Calculated properties

| formula | symmetry | method | remark | net spin moment [μB per atom] |
|---|---|---|---|---|
| CuFeO(PO4) | Pnma | r2SCAN+U | - | 0.00 |
| AgGa3As2Se2 | Fmm2 | r2SCAN | - | 0.00 |
| Ti2V2C3 | C2/m | r2SCAN | - | 0.00 |
| La4MgMo2O12 | #2 | HSE06 | - | 0.00 |
| HoPt5Si | P4/mmm | r2SCAN | 4f moments left out | 0.00 |
| proustite (silver orthothioarsenite) | - | HSE06 | - | 0.00 |
| diarsenic triselenide (As2Se3) | #12 | r2SCAN+rVV10 | - | 0.00 |
| AcAs | Fm-3m | r2SCAN | - | 0.00 |